Calculated properties

polar orthorhombic (Pca21) Hf0.25Zr0.75O2 with Al on 6.25% of the cation sites and compensating vacancies on 1.56% of the O sites, stress-free, one quasi-random Zr23Hf7Al2O63 cell, single domain, axis 1 the long one and 3 along the polarization as counted from fluorite; r2SCAN+rVV10 (remark: not checked against measurements); stiffness tensor element c44: 71 GPa; stiffness tensor element c55: 54 GPa; stiffness tensor element c66: 97 GPa
α-cristobalite SiO2(101) surface with 4.9 single silanol groups/nm², reaction O-WCl5* + NH3 → O-WCl4(NH2)* + HCl (co-reactant's ligand exchange; following O-H* + WCl6 → O-WCl5* + HCl; the grafted W is bonded to one O of the surface), periodic cell with a 1.63 nm² cross section; HSE06-D3(BJ)//r2SCAN+rVV10; computed energy gap of the unreacted thin slab including surface states: 3.14 eV; slab HOMO energy vs. vacuum before reaction: -8.95 eV; energy of the slab's lowest unoccupied state relative to the vacuum level before reaction: -5.81 eV; computed HOMO–LUMO gap of the thin slab after reaction (including surface states, any gaseous by-product removed): 3.37 eV; ε_HOMO of the product slab relative to the vacuum level after removal of any volatile product: -8.35 eV; slab ε_LUMO referenced to the vacuum level (after the step, any evolved gas removed): -4.98 eV
pristine GaAs(110), F atom (in F5W; bonded to W; F-W 1.87 Å) of the adsorbed product of the step WF6 → WF5* + F*, at a coverage of 0.74/nm²; r2SCAN on r2SCAN+rVV10 geometries (remark: the product may have lower forms); ground-state QTAIM charge of F: -0.58 e
antipolar Pbca-Hf0.5Zr0.5O2 with 3.12% of the host cations replaced by calcium and 3.12% by tungsten, cell and ions relaxed to zero stress, single Hf15Zr15CaWO64 SQS cell; r2SCAN+rVV10; W effective coordination number: 6.6; average bond length of W: 1.982 Å; O effective coordination number: 3.4; average bond length of O: 2.131 Å
diamond-cubic germanium [Fd-3m, no. 227], substitutional Ir atom, neutral charge state, 1 unpaired electron, defect concentration 1 × 10²⁰ cm⁻³; HSE06 (partly with r2SCAN force constants) + T-matrix and Boltzmann transport (remark: the same calculation in r2SCAN missed its lab check; leaves out scattering by the defect's spin or reorientation; from a small supercell, whose images affect the defect strongly); phononic thermal conductivity kph at 200 K: 39.3 W m⁻¹ K⁻¹; phononic thermal conductivity kph at 400 K: 24.1 W m⁻¹ K⁻¹; phononic thermal conductivity kph at 600 K: 17.8 W m⁻¹ K⁻¹
AlBrI* → AlBr* + I* step on Al-terminated D0₂₃-ZrAl3(110); harmonic transition-state theory on rev-vdW-DF2 (remark: this method missed its lab check on barriers); log10 of the forward rate constant in s⁻¹ at 200 °C: 10.9; log10 of the forward rate constant in s⁻¹ at 300 °C: 11.2; log10 of the forward rate constant in s⁻¹ at 400 °C: 11.4; base-10 logarithm of the per-site reverse rate constant in s⁻¹ at 300 °C and unit coverages: 11.6
monoclinic zirconia, substitutional C impurity at the O site, on O bonded to 3 Zr at 2.09 Å on average, magnetization 1 μB per cell at charge +3 and 2 μB per cell at charge +2; HSE (remark: it has rearranged away from the named sites; one charge is never the lowest (negative U); the spin is unsure); (3+/2+) level relative to the valence band maximum: 3.09 eV; (3+/2+) level's depth below the conduction band minimum: 2.20 eV
vapor-phase ligand metathesis of SnHCl with SiH4 giving SnH2 and SiH3Cl; transition-state theory with Eckart tunneling on CCSD(T)//ωB97X-D3(BJ) (remark: not checked against measurements; its basis overbinds saddles with such heavy atoms, so the barrier is probably too low); log₁₀ of the rate coefficient in cm³ molecule⁻¹ s⁻¹ at 100 °C in the high-pressure limit: -23.4; log₁₀ of the rate coefficient in cm³ molecule⁻¹ s⁻¹ at 200 °C in the high-pressure limit: -21.2; log₁₀ of the rate coefficient in cm³ molecule⁻¹ s⁻¹ at 300 °C in the high-pressure limit: -19.7; log₁₀ of the rate coefficient in cm³ molecule⁻¹ s⁻¹ at 400 °C in the high-pressure limit: -18.6
a-Ga2O3, Ga atom (neighbours O at 1.83, 1.85, 1.90, 1.99 and 2.08 Å; nearest metal Ga at 2.69 Å; 4.86 Å from the defect) at an O vacancy holding one H (charge 0; as H on metal; the missing O was bonded to 3 Ga; nearest metals Ga at 1.9 Å, Ga at 2.1 Å, Ga at 2.1 Å, Ga at 3.1 Å and Ga at 3.6 Å); r²SCAN (remark: not checked against measurements; a learned potential made the glass; this method's Ga and In couplings were 30 to 70% too small in two measured radicals; the isotropic part lacks core polarization; this form is never the stable one in HSE06); isotropic average Tr(A)/3 of the ⁶⁹Ga hyperfine tensor: 141 MHz; principal hyperfine parameter Aii(⁶⁹Ga), smallest by absolute value: 137 MHz; principal ⁶⁹Ga hyperfine coupling constant of intermediate magnitude: 138 MHz; principal value of A(⁶⁹Ga) with the largest magnitude: 147 MHz
molybdenum monocarbide [P-6m2, no. 187], vacancy-mediated Pd diffusion, on the C sublattice, in a pair with one C vacancy; optB86b-vdW on r2SCAN geometries (remark: not checked against measurements; the host rearranges differently round the pair and the lone vacancy); solute–vacancy binding energy (positive = attractive): 0.74 eV
amorphous In-Ga-Zn-O (In:Ga:Zn = 1:1:4), Ga atom (bonded to 4 O; 3.30 Å from the defect) at interstitial H (charge +1; as a hydroxyl; nearest metals Zn at 2.4 Å, Zn at 2.4 Å, Zn at 2.4 Å, Zn at 2.6 Å and In at 2.7 Å); r²SCAN (remark: such values missed their lab check; a learned potential made the glass; includes a lasting rearrangement of the glass); ⁷¹Ga quadrupolar coupling constant C_Q: 15.6 MHz; η (EFG): 0.46
amorphous indium zinc oxide with an atomic In:Zn ratio of 1:5, Zn atom (bonded to 4 O; 2.88 Å from the defect) at an O vacancy (charge +2; the missing O was bonded to 4 Zn; nearest metals Zn at 1.9 Å, Zn at 2.0 Å, Zn at 2.1 Å, Zn at 2.9 Å and Zn at 3.3 Å); r²SCAN (remark: not checked against measurements; a learned potential made the glass; without the cell's charged background, about 0.2 eV higher per unit of positive charge; with the core hole its sign may differ); initial-state Zn 1s core-level binding energy shift relative to the Zn average in the defect-free film: -0.03 eV; initial-state chemical shift of the Zn 1s XPS binding energy from the same atom's defect-free value: 0.05 eV
amorphous InGaZnO4 generated with a cooling rate of 3 K/ps, O atom (of a hydroxyl; neighbours Ga at 2.03 Å (which has 5 O), In at 2.26 Å (6 O), Zn at 2.38 Å (5 O); H at 0.968 Å; 0.97 Å from the defect) at interstitial H (charge +1; as a hydroxyl; nearest metals Ga at 2.5 Å, Zn at 2.7 Å, Zn at 2.7 Å, In at 2.8 Å and Zn at 2.8 Å); r2SCAN with half a core hole (remark: such values missed their lab check; a learned potential made the glass); chemical shift of the O K absorption edge onset vs. the same atom with the defect absent: 1.75 eV; O K-edge NEXAFS centroid shift referenced to the same atom without the defect: 0.91 eV
elementary step CH3OH* + Cl* → CH3O* + HCl* on Rh(100); harmonic transition-state theory on optB88-vdW//rev-vdW-DF2 (remark: the same calculation in rev-vdW-DF2 missed its lab check on barriers; freeing the products takes more than this barrier; the path's real top is probably higher; only an estimate, as no saddle converged; a reactant or product has no intact minimum); common logarithm of the rate constant of the forward reaction in s⁻¹ per site, at 200 °C and unit coverages: 1.0; common logarithm of the rate constant of the forward reaction in s⁻¹ per site, at 300 °C and unit coverages: 3.3; common logarithm of the rate constant of the forward reaction in s⁻¹ per site, at 400 °C and unit coverages: 4.9
reaction 27/2 ScSi(s) + Sc(acac)3(g) → 2 Sc2O3(s) + 21/2 ScH2(s) + 27/2 SiC(s) + 3/2 C(s), acac: acetylacetonate; r2SCAN+rVV10//rev-vdW-DF2 (remark: this method missed its lab check, putting depositions too far uphill); ΔE_rxn (electronic): -27.72 eV; Gibbs free energy of reaction at 200 °C and 1 bar partial pressure of each gas: -26.56 eV; Gibbs free energy of reaction at 300 °C and 1 bar partial pressure of each gas: -25.86 eV; Gibbs free energy of reaction at 400 °C and 1 bar partial pressure of each gas: -25.16 eV
2×1 reconstructed Si0.5Ge0.5(100) surface, each dimer atom bearing one H, with O added at a density of 3.3 per square nanometre, recoil ejection of O from the surface, T = 0 K, cell area A = 1.22 nm², E_recoil = 12.35 eV, outward and ⊥ surface, O bound to 2 substrate Si atoms, height −1.36 Å relative to the topmost atom, single trajectory; r2SCAN molecular dynamics; potential energy change at 4.53 fs: 1.79 eV; potential energy change at 9.65 fs: 4.53 eV; potential energy change at 14.75 fs: 6.30 eV; potential energy change at 22.11 fs: 7.77 eV; potential energy change at 30.63 fs: 8.39 eV; potential energy change at 42.92 fs: 9.18 eV
Si3N4(0001) (β phase, NH2: 6.0 nm⁻², NH: 6.0 nm⁻²), C atom (in a molecule with no bond to the surface; bonded to 3 H and C; one of 3 alike) of intact adsorbed tBuCOOH, at a coverage of 0.67/nm²; r2SCAN ΔSCF on r2SCAN+rVV10 geometries (remark: not checked against measurements); core-level C 1s binding-energy shift (relative to C bonded to 3 H and C in gaseous tBuCOOH, a mean over 3 such atoms): -1.75 eV; initial-state part of the C 1s shift (relative to C bonded to 3 H and C in gaseous tBuCOOH, a mean over 3 such atoms): -0.79 eV; final-state (screening) part of the C 1s shift (relative to C bonded to 3 H and C in gaseous tBuCOOH, a mean over 3 such atoms): -0.96 eV
β-ZrF4(-111), reaction Zr(C2H5)2* + F* + Zn(C2H5)2(g) → Zr(C2H5)3* + ZnF(C2H5)(g) at a top Zr atom (originally bonded to 6 F), 1.80 nm² cell; r2SCAN+rVV10 (remark: not checked against measurements); reaction energy of the ligand's uptake: 2.01 eV
pristine InP(110), surface P atom (bonded to 3 In, and to O of the adsorbate; 0.1 Å below the adsorbate-free surface's top heavy atom) beside reacted N2O (split into N2 (with no bond to the surface) and O (on P)), at a coverage of 0.68/nm²; HSE06 ΔSCF on r2SCAN+rVV10 geometries (remark: its lab check passed, but had no case like this; other products may be lower); P 2p3/2 core ionization energy (relative to the vacuum level of the surface with no adsorbate, calibrated using one experimental peak): 134.63 eV; P 2p3/2 core-level shift with respect to the substrate line: 1.29 eV
GaN, layered hexagonal, buckling suppressed by constraint, cation-site dopants Zn (8.33%) and Sn (8.33%), cell and ions relaxed to zero stress, single Ga40Zn4Sn4N48 SQS cell; r²SCAN (remark: not checked against measurements); a-axis length: 3.335 Å; c: 4.796 Å
ferroelectric orthorhombic hafnium oxide, O vacancy paired with a substitutional Si impurity at the Hf site, charge -1, spin 1/2, on the O site with 3 Hf at a mean 2.10 Å, about C1 symmetry, nucleus: O with 1 Si at 1.75 Å and 2 Hf at 2.08 to 2.24 Å, 1.75 Å from the atom with the most spin; r2SCAN on HSE06 geometries (remark: the electron may be partly the host's own); local spin population from Voronoi analysis: 0.037 electrons
single Mg impurity atom in glassy SiOₓ with x = 1.75, charge state +1, EF at midgap, averaged over the lowest-energy site of each cell; r2SCAN+rVV10 on r2SCAN geometries (remark: not checked against measurements; the glass is a bond-switching model); heat of solution relative to bulk Mg: 1.21 eV; dissolution energy with respect to a free Mg atom: -0.60 eV
amorphous In-Ga-Zn-O (In:Ga:Zn = 4:2:3), In atom (neighbours O at 2.09, 2.10, 2.11, 2.23 and 2.38 Å; nearest metal In at 3.33 Å; 7.32 Å from the defect) at an O vacancy holding one H (charge 0; as H on metal; the missing O was bonded to 3 In; nearest metals In at 2.1 Å, In at 2.2 Å, In at 2.3 Å, Ga at 3.0 Å and Zn at 3.4 Å); HSE06 on r2SCAN geometries (remark: not checked against measurements; a learned potential made the glass; it may ionize in a larger cell; this method's Ga and In couplings were 30 to 70% too small in two measured radicals; the isotropic part lacks core polarization; this form is never the stable one in HSE06); isotropic hyperfine parameter a for In-115: 69.0 MHz; principal value of A(¹¹⁵In) with the smallest magnitude: 69.0 MHz; principal value of A(¹¹⁵In) with the second-largest magnitude: 69.0 MHz; ¹¹⁵In hyperfine interaction along the principal axis of strongest coupling: 70.0 MHz
coherent epitaxial Si0.5Ge0.5 film on Si(001), Si vacancy (charge -2; 2.0 Å into the Si from the interface; nearest its centre are Si at 1.0 Å, Si at 2.1 Å and Si at 2.1 Å) in a stack; PBEsol on HSE06 geometries (remark: atoms' shifts narrowly missed their lab check; one small model of the interface); defect-induced initial-state Si 2p CLS of a single atom at 1.0 Å from the centre of the defect: 0.40 eV; defect-induced initial-state Si 2p binding-energy shift for one atom 2.1 Å from the defect center (lower-valued of 2 site types at that distance): -0.55 eV; defect-induced Si 2p core-level binding energy shift (initial-state approximation, single atom at 2.1 Å from the defect centre, higher-valued of 2 groups there): -0.43 eV; defect-induced initial-state Si 2p CLS of a single atom at 2.2 Å from the centre of the defect: -0.51 eV; defect-induced initial-state Si 2p CLS of a single atom at 3.4 Å from the centre of the defect: -0.36 eV; defect-induced initial-state Ge 2p CLS of a single atom at 3.5 Å from the centre of the defect: -0.83 eV
polar Pca2_1 Hf0.5Zr0.5O2(001) slab between the (110) faces of two molybdenum electrodes shorted together, 8 cation planes thick, ordered alloy, bcc Mo strained to fit the film, abrupt single-domain model, polarization counted from cubic fluorite, with Zr in place of all the outermost cations at its top interface, polarized away from the top interface; LDA on r2SCAN+rVV10 geometries (remark: not checked against measurements); n-type Schottky barrier shift at the top interface with respect to the stoichiometric case: 0.22 eV
amorphous gallium zinc oxide with an atomic Ga:Zn ratio of 1:5, 12 Ga atoms, defect-free, melt-quenched sample 7; r²SCAN (remark: not checked against measurements; a learned potential made the glass); std dev of initial-state ΔBE(Ga 1s) over atomic sites: 0.21 eV; lowest initial-state Ga 1s BE shift relative to the site average: -0.29 eV; initial-state EB,max − ⟨EB⟩ for the Ga 1s level of these atoms: 0.30 eV
TS for F penetration into the Al/Ni-terminated NiAl(110) surface, 5.7×10¹⁴ F atoms/cm² adlayer (4 per cell), weakest-bound atom, others on the surface, between most stable sites at ≤ 2.15 Å and 2.15–4.3 Å depth; rev-vdW-DF2 (remark: the saddle leads to a state with a displaced host atom); Bader charge on F: -0.95 e
wurtzite aluminum nitride [P63mc, no. 186], substitutional Pd impurity at the Al site, charge -1, spin 1, about Cs symmetry, nucleus: Al with 4 N at 1.89 to 1.91 Å, 4.94 Å from the atom with the most spin; PBEsol on HSE06 geometries; ²⁷Al quadrupolar coupling constant: 1.34 MHz; local spin population from Voronoi analysis: 0.006 electrons
rutile tin dioxide, O vacancy paired with a substitutional Zn impurity at the Sn site, energetically preferred configuration in each charge state; HSE (remark: the supercell may bias an open shell's anisotropy; a charge isn't stable at this strain; not checked against measurements); CTL (+1/0) referenced to the valence band edge, -2% in-plane biaxial strain on (001): 0.653 eV
elementary step *Si3H8 → *SiH3SiHSiH3 + *H on Si-terminated C54-TiSi2(111) in the presence of 3.7 preadsorbed N(CH3)2 per nm², simulation cell of 1.36 nm² in the surface plane; harmonic transition-state theory on optB88-vdW//rev-vdW-DF2 (remark: the same calculation in rev-vdW-DF2 missed its lab check on clean surfaces' barriers; the layer rearranges into a higher form than its reference, and a lower one may exist; any barrier to entering the layer is left out); log10 of the reactive sticking coefficient at 300 °C, neglecting site blocking by the layer: -6.2
trinickel aluminide [Pm-3m, no. 221], P diffusing interstitially, kick-out of Ni by P, highest saddle point for 3D diffusion, P coordinated by 5 Ni and 2 Al, host Ni atoms displaced from their lattice sites; r²SCAN (remark: run without spin, though r2SCAN would give the crystal moments; rough, from a coarse k-mesh); Ω_rel: 19.4 Å3
reaction of [As(C2O4)(OH)] with H2O in water to give [As(C2O4)(OH)2]⁻ and H⁺, ligand, in any protonation state: oxalate; PBE0-D3(BJ)/SMD//B3LYP-D4 with no outer waters and a literature proton hydration energy (remark: the same calculation in ωB97M-V/SMD missed its lab check; the method's mean absolute error on like measurements is 4.1 log units); acid dissociation exponent at 25 °C: 3.8